We ran r2SCAN meta-GGA on a Ga atom (bonded to 4 O; 2.05 Å from the defect) at an O vacancy (charge 0; the missing O was bonded to 2 Ga and 1 Zn; nearest metals Ga at 2.1 Å, Ga at 2.4 Å, Zn at 2.6 Å, In at 3.6 Å and In at 3.6 Å) in underdense amorphous InGaZnO4 of density 4.75 g/cm³ (remark: such values missed their lab check; a learned potential made the glass) and found that its NQCC C_Q for Ga-71 is -16.5 MHz and its asymmetry η_Q of the quadrupole coupling tensor is 0.73. When Se on O's site in monoclinic HfO2 in P21/c (on the O site with 3 Hf neighbours at a mean 2.08 Å, net spin 0 μB at charge +2 and 1 μB at charge +1) is calculated with HISS (remark: it has rearranged away from the named sites; one charge is never the lowest (negative U); such barriers missed their lab check, and real ones can be far lower), the Marcus barrier height for electron trapping at the defect with charge +2 is 0.17 eV.